{"formula": "Mg2BaPAs", "sg": "No. 99", "xc": "r2SCAN meta-GGA", "electron band mass [m0]": 0.38}
{"formula": "indium trifluoride", "sg": "No. 221", "case": "-1.2% biaxial strain parallel to (001)", "xc": "TASK", "electron band mass [m0]": 0.47}
{"formula": "ordered Mg0.25Cd0.25Zn0.5S", "sg": "No. 156", "case": "+1.5% biaxial strain parallel to (0001)", "xc": "r2SCAN meta-GGA", "electron band mass [m0]": 0.20}
{"formula": "ilmenite-type zinc tin trioxide", "sg": "No. 148", "xc": "DFT-LDA", "electron band mass [m0]": 0.18}
{"formula": "Al5InAs6", "sg": "No. 25", "xc": "r2SCAN meta-GGA", "remark": "doubtful", "electron band mass [m0]": 0.35}
{"formula": "ordered GaP0.6As0.4", "sg": "No. 160", "xc": "r2SCAN meta-GGA", "electron band mass [m0]": 0.20}
{"formula": "ZnSnCdO3", "sg": "No. 25", "xc": "DFT (PBEsol)", "electron band mass [m0]": 0.39}
{"formula": "Sc2AsPO8", "sg": "No. 119", "case": "ε_[100] = +1%, uniaxial", "xc": "optB88-vdW", "remark": "doubtful", "electron band mass [m0]": 0.86}